[r²SCAN] Ni7Cu5 (Pmm2): net magnetization = 0.3 μB per atom
[vdW-DF2] Ta2Ti (No. 194) (remark: doubtful: it includes the strain energy of another functional's geometry): mixing energy relative to Ti and Ta in the P6/mmm structure = -8.407 meV atom⁻¹
[HSE] Heusler VRu2Ga, neutral antisite ruthenium on the gallium sublattice, 32-atom supercell: near-Fermi-level density of states (DOS, window half-width ≈ 0.4 eV) = 0.232 states/eV per atom
[r²SCAN] Mg2Sc2MnS6, (110) film, about 10 Å thick (on the ordered crystal's own axes): electron affinity (EA) = 3.9 eV